Calculated properties

Q: What does DFT-PBEsol give for TiV$_{2}$ in I4/mmm?
A: The bulk modulus K is 157 GPa.

Q: What does DFT (LDA) give for palladosilicide (Pd$_{2}$Si)?
A: The formation energy per atom is -0.76 eV/atom.
Measurements on it find a formation enthalpy of -0.828 eV/atom (298 K).

Task: estimate the DFT-HSE06 result for hexagonal Gd$_{2}$O$_{2}$S in P$\bar{3}$m1.
Answer: net spin moment 2.80 μB/atom

Task: estimate the OFR2 result for the (001) surface of MoNi3 in Pmmn (4.4 Å film).
Answer: density of states N(E) averaged over approximately E$_{F}$ ± 0.2 eV 0.733 states/eV per atom

Task: estimate the HSE03 result for the (100) face of ZrS in P4/nmm (slab thickness = 8.9 Å).
Answer: electron work function 3.15 eV

Q: What does vdW-DF2 give for substitutional N on the O site (site 2 of 3) in BaSrRhO$_{3}$ in C2/m (1 out of 18)?
A: The density of states N(E) averaged over approximately E$_{F}$ ± 0.4 eV is 0.524 states/eV per atom.

Q: What does DD-r2SCANH give for a neutral Mg antisite on the Mo site in MgMoF$_{5}$ in C2/c (supercell of 28 atoms) (remark: not the ground state; doubtful)?
A: The theoretical max. energy gap near E$_{F}$ is 4.016 eV.

Task: estimate the r2SCAN+SOC result for substitutional Ge on the In site (14-fold site) in Ca$_{4}$MgIn$_{3}$ in R$\bar{3}$m (1 out of 12).
Answer: density of states N(E) averaged over approximately E$_{F}$ ± 0.4 eV 0.436 states/eV per atom

Q: What does mBEEF give for the (10$\bar{1}$0) face of LaAg$_{3}$Sb$_{2}$ in P$\bar{3}$m1 (slab thickness = 4.0 Å)?
A: The electron work function is 3.96 eV.

Task: estimate the r2SCAN+D3(BJ) result for substitutional Ta on the Hf site (site 4 of 4) in ordered HfS$_{1.5}$Se$_{0.5}$ in P3m1 (1 out of 12).
Answer: a 3.635 Å, lattice constant c 23.86 Å, mean dopant–neighbour distance over the 6 closest atoms 2.543 Å and per-atom volume change ΔV/V$_{0}$ -1.304 %

Task: estimate the DFT-HSE06 result for a neutral As vacancy in ZrNbCAs in P-3m1 (32-atom cell, from the pure elements) (remark: doubtful: it includes the strain energy of another functional's geometry).
Answer: formation energy 3.15 eV

Q: What does HISS give for an ultrathin sheet of ScAgP$_{2}$Se$_{6}$ in P$\bar{3}$1c (number of layers: 3) (remark: doubtful: the cell may not be fully relaxed)?
A: The electron affinity is 3.70 eV.

Q: What does DFT-r2SCAN give for LaRh$_{2}$Zn$_{5}$ in Immm?
A: The density of states N(E) averaged over approximately E$_{F}$ ± 0.4 eV is 0.446 states/eV per atom.

Q: What does vdW-DF-C09 give for substitutional Cd on the Al site in beta1-Cu$_{3}$Al in Fm$\bar{3}$m (25% Cd doping) (remark: doubtful: the k-mesh, or the interpolation on it, may be too coarse)?
A: The density of states N(E) averaged over approximately E$_{F}$ ± 0.4 eV is 0.292 states/eV per atom.

Task: estimate the DFT-HSE06 result for substitutional Zn on the vanadium site in scheelite-type YVO$_{4}$ (1 out of 4).
Answer: theoretical max. energy gap near E$_{F}$ 1.749 eV, theoretical HOMO-LUMO gap 0.264 eV, total spin magnetic moment of the cell 3 μB and largest local magnetic moment (spin contribution) 0.786 μB
In the lab, undoped YVO4 (I41/amd) shows an optical gap of 4.0 eV (approximate absorption edge).

Q: What does SCAN+rVV10 give for substitutional As on the Se site (site 1 of 4) in 6R-TaSe$_{2}$ (1 out of 16) (remark: doubtful: the cells may differ in a second way, such as a distortion that only some of them made, so their differences needn't come from the stated change)?
A: The density of states N(E) averaged over approximately E$_{F}$ ± 0.4 eV is 0.493 states/eV per atom.

Task: estimate the DFT-r2SCAN result for a (100) film of Ta3Mo (about 9 Å thick ({110} on the underlying cubic axes), with W for the outermost Mo).
Answer: theoretical electronic band gap 0.00 eV

Task: estimate the DSH result for a neutral missing F atom (site 5 of 6) in K$_{2}$AsHF$_{6}$ in P1 (supercell of 30 atoms).
Answer: theoretical max. energy gap near E$_{F}$ 6.262 eV, theoretical HOMO-LUMO gap 6.262 eV, total spin magnetic moment of the cell 1 μB and largest local magnetic moment (spin contribution) 0.212 μB

Task: estimate the DFT-r2SCAN result for substitutional Ag on the In site (11-fold site) in Pd$_{2}$In$_{3}$ in P$\bar{3}$m1 (1 out of 27).
Answer: density of states N(E) averaged over approximately E$_{F}$ ± 0.4 eV 0.257 states/eV per atom

Q: What does DFT-r2SCAN give for a (11-20) film of SrSn2Ge2 (about 10 Å thick (on the ordered crystal's own axes), with Pb for the outermost Sn)?
A: The density of states N(E) averaged over approximately E$_{F}$ ± 0.2 eV is 0.526 states/eV per atom.

Task: estimate the DFT (LDA) result for Cu$_{2}$AgInTiSe$_{4}$ in P$\bar{4}$2m.
Answer: formation energy per atom -0.34 eV/atom

Task: estimate the DFT-PBEsol result for NiAgCu2Al6 in P3m1.
Answer: bulk modulus K 117 GPa

Task: estimate the DFT-PBEsol result for RbCdSbBr5Cl in P1.
Answer: aggregate shear-wave velocity V$_{S}$ 1.077 km/s and Debye temperature derived from elastic moduli 108.6 K

Task: estimate the DFT-r2SCAN result for the (100) face of Rh$_{5}$Ge$_{2}$Si in Pbam (slab thickness = 8.1 Å).
Answer: density of states N(E) averaged over approximately E$_{F}$ ± 0.2 eV 0.755 states/eV per atom

Q: What does TASK give for HfGeO$_{4}$ in P4/nbm (remark: doubtful)?
A: The hole effective mass (harmonic mean over directions) is 2.138 mₑ.

Task: estimate the DFT-r2SCAN result for In$_{5}$AlP$_{4}$Sb$_{2}$ in Cm (remark: doubtful: the gap is so narrow that the bands may be crossed or inverted).
Answer: theoretical electronic band gap 0.14 eV

Task: estimate the vdW-DF-cx result for the (100) face of Pd$_{3}$Ni in I4/mmm (slab thickness = 3.8 Å).
Answer: theoretical electronic band gap 0.00 eV

Task: estimate the WC result for TaSn$_{2}$ in I4/mcm.
Answer: density of states N(E) averaged over approximately E$_{F}$ ± 0.4 eV 0.577 states/eV per atom

Task: estimate the DFT-PBEsol result for the (100) face of FeNi$_{4}$Al in C2/m (slab thickness = 11.4 Å).
Answer: specific surface energy 2.61 J/m^2

Q: What does vdW-DF-cx give for N substituting for O (4-fold site) in FeCu3O6 in Cmmm (1 in 18) (remark: not the ground state)?
A: The density of states N(E) averaged over approximately E$_{F}$ ± 0.4 eV is 0.608 states/eV per atom, the spin polarization ratio near the Fermi energy is 3.95 %, the total spin magnetic moment of the cell is 7.845 μB and the largest local magnetic moment (spin contribution) is 2.941 μB.

Q: What does DFT-PBEsol give for the (101) surface of MgTi in P4/nmm (10.9 Å film)?
A: The density of states N(E) averaged over approximately E$_{F}$ ± 0.2 eV is 0.817 states/eV per atom.

Task: estimate the rev-vdW-DF2 result for substitutional S on the N site in SrTaNO$_{2}$ in P4mm (1 out of 6) (remark: doubtful: it includes the strain energy of another functional's geometry).
Answer: ΔE$_{sub}$ 0.44 eV